Calculated properties

With HSE06+D3(BJ), we obtain for As replacing Si in NbSeSi [P4/nmm] (1 in 8) a density of electronic states g(E) within roughly 0.4 eV on either side of the Fermi level of 0.339 states/eV per atom. With AM05, we obtain for As replacing Sn (next to 2 Ge and 2 Si) in ordered Sn₀.₂₅Ge₀.₆₂₅Si₀.₁₂₅ [Pm] (25% As) a density of electronic states g(E) within roughly 0.4 eV on either side of the Fermi level of 0.218 states/eV per atom. Calculations on a neutral Sc antisite on the Ga site in Co₂GaSc₃ [P4/mmm] (24-atom cell) with r2SCAN yield a density of electronic states g(E) within roughly 0.4 eV on either side of the Fermi level of 0.534 states/eV per atom, a spin polarization near the Fermi level of 33.99 % and a highest spin magnetic moment among all atomic sites of 1.311 Bohr magnetons. With PBEsol, we obtain for Cu substituting for Fe (8-fold site) in Fe6SnSi [P4/mmm] (1 in 24) a density of electronic states g(E) within roughly 0.4 eV on either side of the Fermi level of 0.861 states/eV per atom, a spin polarization near the Fermi level of -21.08 %, a net μ_spin per cell of 41.77 Bohr magnetons and a highest spin magnetic moment among all atomic sites of 2.668 Bohr magnetons. With HSE12s, we obtain for PdRh₂Sb [I4/mmm] a density of electronic states g(E) within roughly 0.4 eV on either side of the Fermi level of 0.668 states/eV per atom. Calculations on Al₆Ni₅Pt [Cmmm] with PBEsol yield a density of electronic states g(E) within roughly 0.4 eV on either side of the Fermi level of 0.432 states/eV per atom. Calculations on a neutral P-on-Se antisite (site 1 of 2) in La6AsP2Se3 [C2/m] (36-atom cell) with r2SCAN yield a density of electronic states g(E) within roughly 0.4 eV on either side of the Fermi level of 0.364 states/eV per atom. Calculations on Sr3Zn11 [C2/m] with HSE03 yield a density of electronic states g(E) within roughly 0.4 eV on either side of the Fermi level of 0.358 states/eV per atom.